{"formula": "a-SiO2 with a surface OH coverage of 4.1 per nm²", "case": "MoCl5 adsorbed on a full inhibitor layer of pivalic acid (bound by tBuCOOH + OH* → C5H9O2* + H2O; 2.8 per nm²), less one molecule per cell,, 1.45 nm² supercell", "xc": "r2SCAN+rVV10", "remark": "not checked against measurements; one patch of a glass that a learned potential made; the slab has a lower form", "energy of molecular adsorption, with negative values meaning bound [eV]": -1.04}
{"formula": "amorphous Si3N4 with 4.3 NH2 and 4.3 NH per nm²", "case": "methoxo(methyl)bis(methylcyclopentadienyl)hafnium adsorbed, 1.16 nm² cell", "xc": "r2SCAN+rVV10", "remark": "not checked against measurements; one patch of a glass that a learned potential made; the slab has a lower form", "energy of molecular adsorption, with negative values meaning bound [eV]": -1.04}